DFT results

formula & space group & case & theory & remark & result \\
\hline
NbAs & I4₁md & free-standing 0.68 nm thick (112) film, 6 atomic layers, unlike faces with the top one Nb-terminated, with 3.2 O atoms/nm² adsorbed in an ordered layer on the top face, 300 K, current along [11-1] & RPBE on rescaled r2SCAN geometries & not checked against measurements; functionals differ widely on its moments; another spin state competes; for the clean film: very sensitive to the Fermi level & fraction of the adsorbate-free film's ballistic conductance along the same lattice direction 1.88 \\
SiO₂/Si(001) stack & - & O atom (bonded to 2 Si at 1.62 to 1.65 Å with an angle of 129°; 1.5 Å from the defect's centre; 1.9 Å into the amorphous SiO2 from the interface) at a regular Si-Si bond with added 2 H (charge 0; 1.2 Å into the amorphous SiO2 from the interface) in a stack & PBEsol ΔSCF on HSE06 geometries & atoms' shifts narrowly missed their lab check; one small model of the interface & ΔBE (O 1s, same atom, with defect minus without) 0.01 eV; initial-state component of the O 1s CLS vs. the same atom in the defect-free cell -0.12 eV; final-state contribution to the O 1s core-level shift relative to the same atom without the defect 0.13 eV \\
fluorinated (1̄11) surface of monoclinic ZrO₂ with 18.0 F atoms per nm² & - & ligand transfer F* + HCOOH → HCOO* + HF, which hands HCOO to a top Zr atom (originally bonded to 5 F and 3 O), 1.33 nm² cell & HSE06-D3(BJ)//r2SCAN+rVV10 & r2SCAN+rVV10 missed its lab check on barriers; the starting site has a lower form; the surface is metastable, as it has a lower form & intrinsic barrier from the adsorbed state 0.93 eV; apparent activation barrier relative to the separated reactants -0.30 eV; reverse activation barrier relative to the adsorbed products 0.00 eV \\
one Br atom on free-standing graphene with a single C vacancy whose 3 rim atoms are replaced by N & - & - & RPBE-D3(0) on r2SCAN+rVV10 geometries & barely checked against measurements & adsorption energy at the most favorable site (isolated-atom reference, positive if exothermic) 0.97 eV; formation energy at the deepest site with ½ Br₂ as reference 0.15 eV; energy of the most stable site referenced to the pristine-sheet adatom -0.17 eV \\
a-InGaZnO (In:Ga:Zn = 5:1:6) & - & O atom (bonded to 3 In and 1 Zn at 2.15 to 2.33 Å), defect-free, quenched sample 5 & r2SCAN with semicore states & such values missed their lab check; a learned potential made the glass & nuclear quadrupole coupling constant C_Q of ¹⁷O 3.52 MHz \\
baddeleyite-type HfO₂ & - & complex formed by a H interstitial and W at the Hf position (Hᵢ–W_Hf), net spin 0 μB at charge +3 and 1 μB at charge +2 & HSE06 & the pair isn't bound at some charges & (3+/2+) defect level above the top of the valence band 2.62 eV; (3+/2+) defect level below the bottom of the conduction band 3.10 eV \\
gaseous PdH(hfac) & - & name: (hexafluoroacetylacetonato)hydridopalladium & ωB97M-V//ωB97X-D3(BJ) & not checked against measurements & ionization energy without geometry relaxation 9.65 eV; first adiabatic ionization energy (cation relaxes to a rearranged structure) 7.37 eV; EA_vert 1.99 eV; adiabatic electron affinity EA_ad 2.58 eV; anion VDE 3.15 eV \\
alpha-quartz SiO₂ & P3₂21 & Os at the Si position (Os_Si), charge -1, spin 3/2, about C2 symmetry, nucleus: Si with 4 O at 1.60 to 1.62 Å, 3.03 Å from the atom with the most spin, mean of 2 alike & HSE06 & the isotropic part lacks core polarization & Fermi-contact hyperfine coupling a for silicon-29 -3.97 MHz; A_dip(²⁹Si) (A∥ = A_iso + 2A_dip) -0.74 MHz \\
HCl on Si-terminated Mo₃Si(110) with 8.9 C atoms per nm² preadsorbed & - & 1.35 nm² cell & rev-vdW-DF2 & the surface itself rearranges; may include a further rebuilding of the surface & net Bader charge of the adsorbate -0.05 e; work-function difference between the surface with and without the adsorbate 0.16 eV; maximum harmonic vibrational wavenumber of the adsorbate 2444 cm⁻¹ \\
(101) ZnF₂ & - & reaction Zn* + F* + CH4(g) → Zn(CH3)* + HF(g) at a top Zn atom (originally bonded to 5 F), 1.32 nm² cell & HSE06-D3(BJ)//r2SCAN+rVV10 & not checked against measurements & energy change on ligand uptake 1.91 eV \\
an extra Ga atom in amorphous Ru46W28N26 & - & relaxed from the largest voids, mean over sites & RPBE on r2SCAN geometries & not checked against measurements; a learned potential made the glass; the glass settled further at some sites; an estimate, as the glass settled further at some sites & solution energy with bulk gallium as the reference state 0.13 eV \\
inward transport of atomic sulfur at the silicon-terminated (112) facet of MoSi₂ in its tetragonal form & - & 1.2 S atoms/nm², from its most stable site up to 2.15 Å deep to that 2.15 to 4.3 Å deep & r2SCAN+rVV10 on rescaled rev-vdW-DF2 geometries & not checked against measurements; metastable, as a structure with a displaced host atom lies over 1 eV lower; the saddle leads to a state with a displaced host atom; not the effective barrier, as the route passes a lower minimum that would trap the atom & saddle-point energy relative to the initial site, ZPE not included 2.46 eV \\
alpha-Al2O3 & R-3c & C on O's site next to Y on Al's site, charge +1, spin 1/2, about C1 symmetry, nucleus: Y with 6 O at 2.06 to 3.06 Å and 1 C at 2.49 Å, part of the defect, 2.49 Å from the atom with the most spin & HSE06 & a lower, rearranged state exists; the isotropic part lacks core polarization & ⁸⁹Y principal hyperfine coupling constant (smallest in magnitude) -18.1 MHz; ⁸⁹Y HFC principal value (middle in magnitude) -18.7 MHz; largest-magnitude principal value of the ⁸⁹Y hyperfine tensor -32.3 MHz \\
bare W(110) & - & surface W atom (bonded to 10 W, and to 3 C of the adsorbate; 0.1 Å above the adsorbate-free surface's top heavy atom) beside intact adsorbed (benzene)(1,3-cyclohexadiene)ruthenium, coverage 0.88 per nm² & PBEsol ΔSCF on r2SCAN+rVV10 geometries & its lab check passed, but had no case like this; partly dissociated, with a bond stretched by over 18% & W 4f7/2 binding energy (referenced to the Fermi level, calibrated to one measured line) 31.29 eV; W 4f7/2 relative binding energy (substrate line set to zero) -0.11 eV \\
(110) face of alpha-PdCl₂ & - & reaction PdI* + Cl* → Pd vacancy + PdClI(g) at a top Pd atom (originally bonded to 4 Cl), 1.55 nm² cell & rev-vdW-DF2//r2SCAN+rVV10 & not checked against measurements; another spin state is close in energy & ΔE_des of the etch product 4.62 eV \\
TaSi₂ & P6₂22 & Ir interstitial (Irᵢ) & optB86b-vdW on r2SCAN geometries & not checked against measurements & E_sol(Ir) vs. bulk Ir 2.53 eV \\
4H-SiC & - & S at the Si position (S_Si), 4H polytype, charge -1, spin 1/2, on the quasi-cubic site of Si, about Cs symmetry, nucleus: Si with 4 C at 1.88 to 1.89 Å, 1.88 Å from the atom with the most spin, mean of 2 alike & PBEsol on HSE06 geometries & the isotropic part lacks core polarization & Fermi-contact hyperfine coupling a for silicon-29 4.74 MHz; A_dip(²⁹Si) (A∥ = A_iso + 2A_dip) -1.02 MHz \\
clean Co(0001) & - & ordered monolayer of the phosphonic acid C18H39O3P (R-PO(OH)2 → RPO3H* + ½ H2, R = octadecyl), 4.76 molecules per nm², 1 per cell & r2SCAN+rVV10 on rev-vdW-DF2 geometries & this kind of calculation missed its lab check; such changes were mostly too negative & work function shift relative to the uncoated surface -1.66 eV \\
an adlayer of C2H5 on Al/Cu-terminated θ-CuAl2(101) & - & 1.41 nm² cell & optB88-vdW//rev-vdW-DF2 & not checked against measurements; the surface itself rearranges; may be far too high, as forms that rebuild the surface were set aside & mean reaction energy per adsorbate for forming the adlayer from CH₄(g) and H₂(g), at 8.5 nm⁻² 1.46 eV \\
β-Si₃N₄(0001) with surface densities of 6.0 nm⁻² for NH₂ and 6.0 nm⁻² for NH & - & band of the symmetric C-H stretch of CH3 bonded to N (3 modes per cell) at the reacting site before the step N-Hf(NH2)(NMe2)2* + NH3 → N-Hf(NH2)2(NMe2)* + HNMe2 (earlier: Hf(NMe2)4 binds at N-H and loses NMe2 as HNMe2, then NH3 replaces the grafted group's NMe2 with NH2, releasing HNMe2), 1.5 nm² cell & r2SCAN+rVV10 & not checked against measurements & infrared intensity I_⊥ (per cell, field perpendicular to the surface plane) 74 km/mol \\
fluorite CaF₂ & - & Au at the Ca position (Au_Ca) & HSE06 & a further charge may be stable & q_min (lowest stable charge state) -3 e \\
GaAs & F4̄3m & O on As's site at the Ga core of the Frank partial of vacancy type, Burgers vector 1/3⟨111⟩, line along ⟨110⟩, fault plane (111), lowest core structure found, one defect per 16.0 Å of line & r²SCAN & - & shortest interatomic distance to O at the core in charge state +1 1.96 Å; Löwdin charge on O at the dislocation core in charge state +1 -0.68 e; distance r from the core center, most stable site, charge state +1 3.9 Å; excess Voronoi volume, in the undecorated dislocation core, of the lowest-energy site for defect charge +1 -5.3 % \\
amorphous In-Ga-Zn oxide (In:Ga:Zn = 1:1:2) & - & O atom (neighbours Ga at 1.91 Å (which has 4 O), Zn at 1.94 Å (4 O), Zn at 1.99 Å (3 O), Zn at 2.13 Å (4 O); 2.28 Å from the defect) at an O vacancy (charge +2; the missing O was bonded to 1 Ga and 3 Zn; nearest metals Zn at 2.2 Å, Zn at 2.3 Å, Zn at 2.3 Å, Ga at 2.7 Å and Zn at 3.2 Å), 1 eV broadening, energy scale calibrated to ZnO's measured peak & r2SCAN with a full core hole & not checked against measurements; a learned potential made the glass & absolute height of the 1st of 2 peaks in the oxygen K-edge absorption spectrum 1.05 Mb; O K-edge absorption cross section at the 2nd of 2 peaks 0.54 Mb \\
diamond (Fd-3m) with In on 1.56% of the C sites (2.8×10²¹ cm⁻³) & - & periodic array of neutral dopants, at the undoped r2SCAN lattice, no spin-orbit coupling & TASK on r2SCAN geometries & not checked against measurements; its carriers are neither clearly free nor bound & magnetic moment per dopant atom 0.91 μB; In magnetic moment 0.17 μB; moment carried by the atoms neighbouring indium 0.34 μB \\
zinc blende GaP & - & Cl at the P position (Cl_P), net spin 0 μB at charge +2 and 1 μB at charge +1 & DD-r2SCAN & one charge is never the lowest (negative U); such barriers missed their lab check, and real ones can be far lower & Marcus activation energy for electron capture by the defect in charge state +2 1.82 eV \\
the reactant complex of the gas-phase oxidative addition Rh(MeCp) + CH3CH2I → Rh(C2H5)(MeCp)I & - & triplet & PBE0-D3(BJ)//ωB97X-D3(BJ) & not checked against measurements & 298 K enthalpy referenced to the isolated reactants -101.9 kJ mol⁻¹ \\
added sulfur atom in amorphous WN & - & in one cell, at the highest saddle of the easiest endless path, with nearby atoms N 2.31, W 2.33, W 2.36, N 2.39, W 2.42, N 2.57, N 2.59, W 2.64, W 2.84 Å away, without zero-point energy & r²SCAN & not checked against measurements; an unconverged hop may be higher; for H in metallic glasses such barriers are mostly above the measured ones; a learned potential made the glass & per-atom activation energy of the permeation coefficient with spin-triplet S₂ gas as the reference 3.65 eV; E_a,diff 4.71 eV \\
an extra Be atom in amorphous Ni50Ta50 & - & relaxed from the largest voids, mean over sites & r²SCAN & a learned potential made the glass & magnetic moment on Be at its relaxed site 0 μB; equilibrium distance between Be and the closest atom 2.10 Å \\
dissociation of adsorbed SiClF₃ into adsorbed SiClF₂ and F on the Si/Ti-terminated Ti₅Si₃(0001) surface & - & - & harmonic transition-state theory on RPBE//rev-vdW-DF2 & the program warned about an electronic state; the barrier may be too low, as DFT didn't follow the whole path & decadic logarithm of the forward rate coefficient in s⁻¹ at 200 °C 12.1; decadic logarithm of the forward rate coefficient in s⁻¹ at 300 °C 12.3; decadic logarithm of the forward rate coefficient in s⁻¹ at 400 °C 12.4; log10 k_b (s⁻¹ per site, unit coverages) at 300 °C 0.4; log₁₀ of the surface reaction probability per collision from the gas phase at 300 °C 0.0 \\
amorphous ternary oxide containing indium and gallium in a mole ratio of 1 to 2 & - & O atom (bonded to 1 In and 2 Ga at 1.85 to 2.13 Å) (the 3rd highest in coupling of 3 such), defect-free, quenched sample 8 & LAK on r2SCAN geometries & such values missed their lab check; a learned potential made the glass; the sign means little, as η is near 1 & nuclear quadrupole coupling constant C_Q of ¹⁷O 4.35 MHz \\
zinc-blende CdTe & F-43m & Sc on Cd's site, with the pure elements as reservoirs & r2SCAN+rVV10 with HSE06 band edges & not checked against measurements & midgap formation energy -1.53 eV; favoured charge state with the Fermi energy at the middle of the band gap 1 e \\
clean Ru(0001) & - & band of the symmetric Ru-N stretch of N bonded to two C and two Ru (mixed with the motion of the slab's own bonds; one mode per cell) at the reacting site after the step SiMe3* → SiMe2* + Me* (earlier: SiMe3(NMe2) dissociates at its bond to NMe2), 1.0 nm² cell & r2SCAN+rVV10 & not checked against measurements; the product may have lower forms & infrared intensity I_⊥ (per cell, field perpendicular to the surface plane) 1.0 km/mol \\